Task: estimate the DFT-r2SCAN result for the (11-20) face of ZrGa2 [P63/mmc, hexagonal].
Answer: workfunction 4.35 eV

Task: estimate the r2SCAN+rVV10 result for the (0001) face of NiZr19Br19 [R-3, rhombohedral] (spin-paired calculation).
Answer: workfunction 3.39 eV

Task: estimate the DFT-r2SCAN result for the (001) face of Y2ThGe2Te [Pmmn, orthorhombic].
Answer: workfunction 3.21 eV

Task: estimate the DFT-r2SCAN result for the (013) surface of MnFeCo [P21/m].
Answer: workfunction 4.53 eV

Q: What does DFT-r2SCAN give for the (101) face of MnB (manganese monoboride) [Cmcm, orthorhombic]?
A: The workfunction is 4.87 eV.

Q: What does DFT-r2SCAN give for the (10-10) surface of ScWCN [P63mc]?
A: The workfunction is 3.73 eV.

Q: What does DFT-r2SCAN give for the (001) surface of ScC [Pnma]?
A: The workfunction is 3.46 eV.

Q: What does DFT-r2SCAN give for the (10-17) face of Zr2CO [R-3m, rhombohedral]?
A: The workfunction is 3.00 eV.

Task: estimate the DFT-r2SCAN result for the (33-1) face of Pd5Tl3 [C2/c, monoclinic].
Answer: workfunction 4.34 eV

Q: What does DFT-r2SCAN give for the (102) face of PtCu [P4/mmm, tetragonal]?
A: The workfunction is 5.15 eV.

Task: estimate the DFT-r2SCAN result for the (10-14) face of PaTaC2 [R-3m, rhombohedral].
Answer: workfunction 2.74 eV

Task: estimate the DFT-r2SCAN result for the (001) face of La2Ni2Zn [Immm, orthorhombic] (spin-paired calculation).
Answer: workfunction 2.30 eV

Task: estimate the DFT-r2SCAN result for the (11-20) face of CaPtCu4 [P-6m2, hexagonal].
Answer: workfunction 3.90 eV

Q: What does DFT-r2SCAN give for the (0001) face of Hf6Ta3Sn4C6 [P-3m1, trigonal]?
A: The workfunction is 5.06 eV.

Task: estimate the DFT-r2SCAN result for the (111) surface of Gd3In5 [Cmcm].
Answer: workfunction 3.49 eV

Q: What does DFT-r2SCAN give for the (10-11) surface of Nb5WOs2 [P3121]?
A: The workfunction is 4.09 eV.